DFT results

When TiAt₂Br (#38) is calculated with r2SCAN+rVV10, the mean atoms-in-molecules (AIM) basin volume for Ti is 11.1 Å^3, the mean atoms-in-molecules (AIM) basin volume for At is 47.3 Å^3 and the mean atoms-in-molecules (AIM) basin volume for Br is 36.6 Å^3. When La3Ga5NbO14 (C2) is calculated with DFT-r2SCAN, the mean atoms-in-molecules (AIM) basin volume for La is 18.9 Å^3, the mean atoms-in-molecules (AIM) basin volume for Ga is 8.4 Å^3, the mean atoms-in-molecules (AIM) basin volume for Nb is 10.6 Å^3 and the mean atoms-in-molecules (AIM) basin volume for O is 14.0 Å^3. We ran DFT-r2SCAN on La₅Ge₂Bi (#140) and found that its mean atoms-in-molecules (AIM) basin volume for La is 28.2 Å^3, its mean atoms-in-molecules (AIM) basin volume for Ge is 33.4 Å^3 and its mean atoms-in-molecules (AIM) basin volume for Bi is 46.9 Å^3. We ran r2SCAN+rVV10 on Rb6ScS4 (P63mc) and found that its mean atoms-in-molecules (AIM) basin volume for Rb is 32.3 Å^3, its mean atoms-in-molecules (AIM) basin volume for Sc is 11.5 Å^3 and its mean atoms-in-molecules (AIM) basin volume for S is 41.4 Å^3. We ran DFT-r2SCAN on MgV2Rh9 (P4/mmm) and found that its mean atoms-in-molecules (AIM) basin volume for Mg is 5.0 Å^3, its mean atoms-in-molecules (AIM) basin volume for V is 9.0 Å^3 and its mean atoms-in-molecules (AIM) basin volume for Rh is 15.7 Å^3. When Tb4Zn5Ge6 (Cmc21) is calculated with DFT-r2SCAN, the mean atoms-in-molecules (AIM) basin volume for Tb is 17.9 Å^3, the mean atoms-in-molecules (AIM) basin volume for Zn is 15.9 Å^3 and the mean atoms-in-molecules (AIM) basin volume for Ge is 25.7 Å^3. We ran r2SCAN+U+rVV10 on K₂TlCrBr₆ (#14) and found that its mean atoms-in-molecules (AIM) basin volume for K is 22.0 Å^3, its mean atoms-in-molecules (AIM) basin volume for Tl is 31.0 Å^3, its mean atoms-in-molecules (AIM) basin volume for Cr is 10.3 Å^3 and its mean atoms-in-molecules (AIM) basin volume for Br is 38.5 Å^3. When Sn21O6(OH)14Cl16 (R32) is calculated with DFT-r2SCAN, the mean atoms-in-molecules (AIM) basin volume for Sn is 25.2 Å^3, the mean atoms-in-molecules (AIM) basin volume for O is 14.1 Å^3, the mean atoms-in-molecules (AIM) basin volume for H is 2.5 Å^3 and the mean atoms-in-molecules (AIM) basin volume for Cl is 28.3 Å^3. We ran DFT-r2SCAN on SrHgOSe (#186) and found that its mean atoms-in-molecules (AIM) basin volume for Sr is 19.2 Å^3, its mean atoms-in-molecules (AIM) basin volume for Hg is 25.4 Å^3, its mean atoms-in-molecules (AIM) basin volume for O is 18.4 Å^3 and its mean atoms-in-molecules (AIM) basin volume for Se is 30.9 Å^3. When Sr8IrAu2 (C2/m) is calculated with r2SCAN+rVV10, the mean atoms-in-molecules (AIM) basin volume for Sr is 38.4 Å^3, the mean atoms-in-molecules (AIM) basin volume for Ir is 54.6 Å^3 and the mean atoms-in-molecules (AIM) basin volume for Au is 51.5 Å^3. When Y₃Cu₂Si₄ (#12) is calculated with DFT-r2SCAN, the mean atoms-in-molecules (AIM) basin volume for Y is 15.5 Å^3, the mean atoms-in-molecules (AIM) basin volume for Cu is 17.6 Å^3 and the mean atoms-in-molecules (AIM) basin volume for Si is 21.6 Å^3. We ran r2SCAN+rVV10 on RbCr₅Te₈ (#12) and found that its mean atoms-in-molecules (AIM) basin volume for Rb is 29.8 Å^3, its mean atoms-in-molecules (AIM) basin volume for Cr is 12.3 Å^3 and its mean atoms-in-molecules (AIM) basin volume for Te is 36.1 Å^3.